r²SCAN gives SrBiVO5 (P-1) a stiffness coefficient c44 of 27.5 GPa, a stiffness coefficient c55 of 40.7 GPa, a stiffness coefficient c66 of 23.8 GPa, a stiffness coefficient c14 of -2.1 GPa, a stiffness coefficient c15 of 0.3 GPa and a stiffness coefficient c16 of 12.8 GPa.
r²SCAN predicts that Bi₂ScIrO₈ (bismuth scandium iridium oxide) (Cmmm, orthorhombic) has a stiffness coefficient c11 of 295 GPa, a stiffness coefficient c12 of -20.0 GPa, a stiffness coefficient c13 of 141 GPa, a stiffness coefficient c22 of 264 GPa, a stiffness coefficient c23 of 92.8 GPa and a stiffness coefficient c33 of 291 GPa.
r²SCAN gives NaBaP₃O₆N₃H₃ (C2/m, monoclinic) a stiffness coefficient c44 of 21.6 GPa, a stiffness coefficient c55 of 32.2 GPa, a stiffness coefficient c66 of 17.5 GPa, a stiffness coefficient c15 of 11.2 GPa, a stiffness coefficient c25 of -2.9 GPa and a stiffness coefficient c35 of 5.5 GPa.
r2SCAN+rVV10 gives Cl (Cmce) a stiffness coefficient c44 of 17.0 GPa, a stiffness coefficient c55 of 3.8 GPa and a stiffness coefficient c66 of 8.0 GPa.
r2SCAN+U predicts that FeTi2(PO4)3 (R-3c) has a stiffness coefficient c11 of 248 GPa, a stiffness coefficient c12 of 116 GPa, a stiffness coefficient c13 of 97.5 GPa, a stiffness coefficient c33 of 196 GPa, a stiffness coefficient c44 of 63.2 GPa and a stiffness coefficient c14 of -3.7 GPa.
r2SCAN+rVV10 predicts that Ge2Te2S (Cmc21) (remark: elastically unstable) has a stiffness coefficient c44 of -3.3 GPa, a stiffness coefficient c55 of 6.9 GPa and a stiffness coefficient c66 of 16.5 GPa.
r2SCAN+rVV10 gives GeNTe (Cm, monoclinic) a stiffness coefficient c44 of 4.3 GPa, a stiffness coefficient c55 of 2.0 GPa, a stiffness coefficient c66 of 20.4 GPa, a stiffness coefficient c15 of 0.8 GPa, a stiffness coefficient c25 of -0.7 GPa and a stiffness coefficient c35 of 0.3 GPa.
r2SCAN+rVV10 predicts that ZnIn₂Te₂S₂ (P1, triclinic) has a stiffness coefficient c11 of 44.6 GPa, a stiffness coefficient c12 of 30.6 GPa, a stiffness coefficient c13 of 29.3 GPa, a stiffness coefficient c22 of 55.0 GPa, a stiffness coefficient c23 of 29.6 GPa and a stiffness coefficient c33 of 57.3 GPa.
r²SCAN gives Ca(NH₂)₂ (P2₁/c, monoclinic) a stiffness coefficient c44 of 30.7 GPa, a stiffness coefficient c55 of 20.5 GPa, a stiffness coefficient c66 of 19.8 GPa, a stiffness coefficient c15 of -6.9 GPa, a stiffness coefficient c25 of 14.5 GPa and a stiffness coefficient c35 of 2.5 GPa.
r2SCAN+rVV10 gives InGaSeS₂ (Cmc2₁, orthorhombic) a stiffness coefficient c44 of 10.4 GPa, a stiffness coefficient c55 of 29.5 GPa and a stiffness coefficient c66 of 14.3 GPa.
r²SCAN predicts that the Mn-Sn compound MnSn₂ (I4/mcm, tetragonal) has a stiffness coefficient c11 of 113 GPa, a stiffness coefficient c12 of 29.8 GPa, a stiffness coefficient c13 of 26.0 GPa, a stiffness coefficient c33 of 113 GPa, a stiffness coefficient c44 of 25.7 GPa and a stiffness coefficient c66 of 37.3 GPa.
r2SCAN+rVV10 gives C₈H₁₂CdN₆O₄S₂ (P2₁/c, monoclinic) a stiffness coefficient c44 of 8.1 GPa, a stiffness coefficient c55 of 10.8 GPa, a stiffness coefficient c66 of 4.4 GPa, a stiffness coefficient c15 of -1.3 GPa, a stiffness coefficient c25 of -0.7 GPa and a stiffness coefficient c35 of -5.6 GPa.
r2SCAN+rVV10 predicts that Sc2Se3 (P21/m) has a stiffness coefficient c11 of 78.8 GPa, a stiffness coefficient c12 of 25.4 GPa, a stiffness coefficient c13 of 29.9 GPa, a stiffness coefficient c22 of 110 GPa, a stiffness coefficient c23 of 27.1 GPa and a stiffness coefficient c33 of 89.8 GPa.
r²SCAN gives Ti₃FeAs₂ (titanium iron arsenide) (P4̄m2, tetragonal) a stiffness coefficient c11 of 193 GPa, a stiffness coefficient c12 of 155 GPa, a stiffness coefficient c13 of 82.3 GPa, a stiffness coefficient c33 of 276 GPa, a stiffness coefficient c44 of 57.6 GPa and a stiffness coefficient c66 of 127 GPa.
r²SCAN predicts that MgB₂O(OH)₆ (P4₂/n, tetragonal) has a stiffness coefficient c16 of -0.9 GPa.
r²SCAN predicts that Ba4SrAu4 (C2/m) has a stiffness coefficient c46 of -3.5 GPa.